DFT results

manganese telluride (MnTe) (space group I4̄m2), pressure: 6 GPa by RPBE → magnetic moment per atom 0.00 Bohr magnetons per atom
CoCuYBaO₅ (space group P4mm) by PBEsol (remark: doubtful) → magnetic moment per atom 0.02 Bohr magnetons per atom
silver iron gallium fluoride (Ag₂FeGaF₇) (space group Imma) by PBE+U → magnetic moment per atom 0.00 Bohr magnetons per atom
rubidium copper manganese sulfide (RbCuMnS₂) (space group I4̄m2), -3% isotropic strain within the (001) plane by PBE → magnetic moment per atom 1.00 Bohr magnetons per atom
calcium lanthanum cobalt oxide (CaLaCo₂O₆) (space group Fm3̄m) by PBE → magnetic moment per atom 0.39 Bohr magnetons per atom
L12 GaFe₃, uniaxial strain ε = -1.6% along [001] by LAK → magnetic moment per atom 1.88 Bohr magnetons per atom
BaYV2O6 (space group P-1) by PBE+U → magnetic moment per atom 0.30 Bohr magnetons per atom
intermetallic MnFeCoNi (space group Pmm2), +1.6% (001) biaxial strain, out-of-plane dimension fixed by r²SCAN+rVV10 → magnetic moment per atom 2.10 Bohr magnetons per atom; vs experimental value: unstrained MnFeCoNi (fcc, Fm-3m): saturation moment per atom 0.19 μB (as-cast, not at 0 K)